formula, symmetry, case, theory, remark, result
"indium gallium oxide (amorphous, 1 In per 1 Ga)", -, "Ga atom (bonded to 4 O; 3.91 Å from the defect) at an O vacancy holding two H (charge +2; as one H on metal and a hydroxyl; the missing O was bonded to 1 In and 2 Ga; nearest metals Ga at 1.8 Å, Ga at 1.9 Å, In at 2.4 Å, Ga at 3.4 Å and In at 3.8 Å)", LAK on r²SCAN geometries, such values missed their lab check; a learned potential made the glass, ⁷¹Ga C_Q 24.9 MHz
surface reaction CH3C(C)C_ads → CH3CC_ads + C_ads over Ir(111), -, -, rev-vdW-DF2, -, "d_TS(C–C) of the breaking bond 2.18 Å; absolute value of the transition-state imaginary frequency, frozen slab 342 cm⁻¹; transition-state net Bader charge of the adsorbate -0.67 e; zero-point energy contribution to the forward activation barrier -0.08 eV"
untwisted double-layer MoS2 with staggered AbA BcB stacking order, -, "planes listed from the bottom, A/B/C for anions, vertical displacement field given as D/ε0, positive values point upward, atomic coordinates frozen", DFT-LDA, not checked against measurements, calculated energy band gap for an external field strength of -2 V/nm 1.174 eV; calculated energy band gap for an external field strength of -1 V/nm 1.174 eV; calculated energy band gap for an external field strength of -0.4 V/nm 1.170 eV; calculated energy band gap for an external field strength of 0 V/nm 1.166 eV; calculated energy band gap for an external field strength of 0.4 V/nm 1.160 eV; calculated energy band gap for an external field strength of 1 V/nm 1.149 eV
"indium zinc oxide (amorphous, 2 In per 1 Zn)", -, "In atom (neighbours O at 2.05, 2.13, 2.13, 2.13 and 2.20 Å; nearest metal In at 3.24 Å; 4.84 Å from the defect) at an O vacancy (charge +1; the missing O was bonded to 3 In and 1 Zn; nearest metals In at 1.8 Å, In at 2.2 Å, Zn at 2.2 Å, In at 2.8 Å and In at 3.6 Å)", r2SCAN meta-GGA, not checked against measurements; a learned potential made the glass; it may ionize in a larger cell; this method's Ga and In couplings were 30 to 70% too small in two measured radicals; the isotropic part lacks core polarization; this form is never the stable one in HSE06, A_iso(¹¹⁵In) 96.0 MHz; smallest-magnitude principal value of the ¹¹⁵In hyperfine tensor 93.0 MHz; intermediate-magnitude principal value of the ¹¹⁵In hyperfine tensor 94.0 MHz; ¹¹⁵In HFCC (largest-magnitude principal component) 100 MHz
hexagonal La2O3, P-3m1, "H at an interstitial site (H(i)), spin state with total moment 0 μB for defect charge +1 and 1 μB for defect charge 0", HSE06 hybrid DFT, one charge is never the lowest (negative U), charge-state transition level (0/+1) referenced to the VBM 4.80 eV; donor ionization energy (0/+1) 0.44 eV
"aqueous etch step in which water, assisted by NH3, cleaves the Si-Si bond of the Si cluster model Si(OH)3-SiH3", -, "with 3 extra explicit water molecules and 1 M etchant, via an associative route", DLPNO-CCSD(T)/CBS//B3LYP-D4 plus ωB97M-V/SMD solvation, this method missed its lab check, "ΔG of the reactant complex vs. separated reactants (25 °C) 19.0 kJ/mol; free energy of the Si–O bond-forming transition state TS1 relative to the isolated reactants at 25 °C 73.4 kJ/mol; Gibbs energy change from the separated reactants to the first intermediate (adduct) at 25 °C 54.7 kJ/mol; Gibbs free energy ΔG at 25 °C of the second transition state, in which the Si–Si bond breaks, referenced to infinitely separated reactants 63.9 kJ/mol; ΔG(IM2) relative to isolated reactants (bond cleaved, new group on central atom, T = 25 °C) 30.4 kJ/mol; Gibbs free energy change at 25 °C from the isolated reactants to the third transition state (transfer of hydrogen) 36.3 kJ/mol"
gaseous RuF(CO)2, -, name: dicarbonylfluororuthenium, ωB97M-V//ωB97X-D3(BJ), -, Ru 4d weight in the excess-electron MO of the relaxed anion 74 %; Ru 5s weight in the excess-electron MO of the relaxed anion 21 %; RMS orbital radius of the additional electron in the relaxed negative ion 1.4 Å
gas-phase EI fragmentation pathway MoSCl3 + e⁻ → MoCl3 + S⁺ + 2e⁻, -, -, r²SCAN-D4//ωB97X-D3(BJ), not checked against measurements, thermochemical threshold at 0 K 14.70 eV
w-GaN:Gd with Gd at 16.7% of cation sites, -, "zero stress, single Ga40Gd8N48 SQS, homogeneous polarization switching via the nonpolar h-BN-like phase", DFT (PBEsol), not checked against measurements, "polarization reversal barrier 347.2 meV per formula unit; ΔE(reversed − initial), same dopant site occupancy 3.6 meV per formula unit"
TiN(001)/m-HfO2(010)/TiN(001) (+3.7 O/nm²), -, added Al atom (bonded to 5 O at 1.84 to 1.98 Å; 2.4 Å into the monoclinic HfO2(010) from the electrode's outer plane) at Al on N's site (2.4 Å into the monoclinic HfO2(010) from the electrode's outer plane) in a stack, r²SCAN ΔSCF, atoms' shifts narrowly missed their lab check; one small model of the interface; includes a wider rearrangement of the stack; atoms move off their sites; the oxide's binding energies are probably too high, "Al 2p core-electron binding energy (CEBE) from the Fermi level, with one-line calibration to experiment 75.28 eV"
isolated F⁰–Ta⁰ atom pair, -, "lowest-energy state found, zero impact parameter, as a function of c.m. collision energy", scalar-relativistic LDA, "not checked against measurements; lacks spin-orbit coupling, which matters here", distance of closest approach at 1 eV 1.341 Å; distance of closest approach at 3 eV 1.309 Å; distance of closest approach at 10 eV 1.226 Å; distance of closest approach at 30 eV 1.088 Å; distance of closest approach at 100 eV 0.883 Å
"SiMe3(NMe2) adsorbed on Si0.5Ge0.5(100)-(2×1), with one H on each dimer atom", -, "intact molecule, surface coverage 0.82 nm^-2", HSE06-D3//r²SCAN+rVV10, not checked against measurements; one random arrangement of the alloy, adsorption energy (negative if bound) -0.59 eV
"substrate-free ZrO2 film with a thickness of 8 cation layers, cut parallel to the (111) plane of the polar Pca21 crystal", -, "bulk P along [001], H2O surface density of 4 per 46 Å² on each of the two faces", PBEsol on r²SCAN+rVV10 geometries, not checked against measurements; includes the effect of the field from its faces' net charge, "slab energy in excess of the bulk crystal and free H2O at 0 K, divided by the total area of both surfaces -0.193 J m-2; relative energy ΔE taking the bulk m-phase (P21/c) and isolated H2O at 0 K as zero 17.8 meV per cation"
isolated Sc⁰–Y⁰ atom pair, -, "lowest state found, referenced to the free atoms", scalar-relativistic Hartree-Fock, not checked against measurements, interatomic potential at 2 Å 4.130 eV; interatomic potential at 2.2 Å 2.388 eV; interatomic potential at 2.4 Å 1.008 eV
amorphous In-Ga-Zn oxide (In:Ga:Zn = 2:2:1), -, "O atom (bonded to 1 In, 1 Ga and 1 Zn; 2.83 Å from the defect) at interstitial H (charge -1; as H on metal; nearest metals Ga at 1.7 Å, Zn at 1.8 Å, Zn at 2.7 Å, Ga at 3.0 Å and Ga at 3.1 Å)", r2SCAN meta-GGA, "not checked against measurements; a learned potential made the glass; usually not the lowest form at this charge; without the cell's charged background, about 0.2 eV higher per unit of positive charge; with the core hole its sign may differ", initial-state O 1s binding energy relative to the average for oxygen in the defect-free film -0.77 eV; initial-state O 1s core-level binding energy shift relative to the same atom in the defect-free structure -0.02 eV
pristine α-Al2O3(0001), -, "top Al atom (originally bonded to 3 O) carrying 2 CH3COO (the surface has 2 H on its O atoms), 1.37 nm^2 surface supercell", r²SCAN+rVV10, -, Bader charge on Al 2.61 e; total ligand charge by Bader partitioning -1.77 e; Δz of the Al atom (positive outward) 1.09 Å; minimum bond length of the Al atom to the surface 1.81 Å; number of bonds still linking the Al atom to the surface 4
an isolated pair of neutral Al and Cl atoms, -, "lowest electronic state found, relative to the separate atoms", scalar-relativistic CCSD(T), not checked against measurements, interatomic potential at 1.5 Å 2.683 eV; interatomic potential at 1.6 Å -0.585 eV; interatomic potential at 1.8 Å -3.911 eV
amorphous In-Zn oxide (In:Zn = 1:1), -, "Zn atom (neighbours O at 1.96, 1.97 and 1.98 Å; H at 1.76 Å; nearest metal Zn at 2.76 Å; 1.76 Å from the defect) at an O vacancy holding one H (charge +1; as H on metal; the missing O was bonded to 1 In and 3 Zn; nearest metals Zn at 1.7 Å, In at 2.2 Å, Zn at 2.4 Å, Zn at 2.5 Å and In at 3.3 Å)", HSE06 on r²SCAN geometries, such values missed their lab check; a learned potential made the glass, ⁶⁷Zn quadrupole coupling constant (C_Q) 10.7 MHz; η_Q 0.68
fluorinated m-HfO2(-111) slab with 18.3 F atoms per nm² of surface, -, "C atom (bonded to H, O and 2 C) of intact adsorbed iPrOH, coverage = 0.76/nm2", PBEsol ΔSCF on r²SCAN+rVV10 geometries, "not checked against measurements; the surface is metastable, as it has a lower form; a bond of the surface opens", "core-level C 1s binding-energy shift (relative to C bonded to H, O and 2 C in gaseous iPrOH) 0.51 eV"
reaction SnO(OH)(g) + e⁻ → Sn(OH)⁻(g) + O(g), -, -, r²SCAN-D4//ωB97X-D3(BJ), not checked against measurements, thermochemical threshold at 0 K 2.75 eV
"gallium zinc oxide (amorphous, 2 Ga per 1 Zn)", -, "O atom (bonded to 1 Ga and 3 Zn at 1.80 to 2.14 Å), quenched sample no. 2, free of defects", HSE06 on r²SCAN geometries, such values missed their lab check; a learned potential made the glass, nuclear quadrupole coupling constant C_Q of ¹⁷O -4.50 MHz
orthorhombic NiSi, Pnma, "diffusion of interstitial He, via kick-out of Si by He, along [100], the slowest diffusion direction", PBEsol + harmonic transition-state theory on rescaled r²SCAN geometries and vibrations, "not checked against measurements; most of the impurity would be trapped at vacancies, so a measured diffusivity would be lower", log₁₀ D (D in m²/s) at 100 °C -22.7; log₁₀ D (D in m²/s) at 400 °C -15.1; log₁₀ D (D in m²/s) at 800 °C -11.7; diffusion activation energy Q (from the slope of the Arrhenius plot at 400 °C) 1.24 eV; log10 of the diffusion pre-exponential factor D_0 (m²/s) at 400 °C -5.9
B2 AlRu, Pm-3m, Rh replacing Ru (RhRu), RPBE, not checked against measurements, "elastic dipole P, with P_ij = P δ_ij (positive for expansion of the host) -0.2 eV"
a-In–Ga–Zn–O with cation ratio In:Ga:Zn = 1:1:4, -, "Zn atom (bonded to 4 O; 3.98 Å from the defect) at an O vacancy holding one H (charge -1; as H on metal; the missing O was bonded to 1 In and 2 Zn; nearest metals Zn at 1.9 Å, Zn at 1.9 Å, In at 2.5 Å, Zn at 3.0 Å and Ga at 3.1 Å)", r2SCAN meta-GGA, "such values missed their lab check; a learned potential made the glass; metals trap two of the electrons, and in HSE06 such forms are almost never as stable as charge +1; includes a lasting rearrangement of the glass", ⁶⁷Zn quadrupole coupling constant (C_Q) -34.3 MHz; η_Q 0.85